Simulation summary

| Crystal | System | Method | Remark | Result |
|---|---|---|---|---|
| B2 AuLi | - | rVV10 | - | electronic DOS in a window of about ±0.2 eV centered on the Fermi energy 0.233 states/eV per atom; shear modulus (VRH average) 12.57 GPa; modulus of elasticity (Hill average) 35.07 GPa; elastic modulus C11 57.82 GPa; elastic modulus C12 54.47 GPa; elastic modulus C44 34.28 GPa |
| FeCl2 (ferrous chloride) | two-dimensional crystal, on the lattice of FeBr2 | HSE03 | doubtful: this k-mesh is coarse for a metal | E_vac − EF 5.68 eV |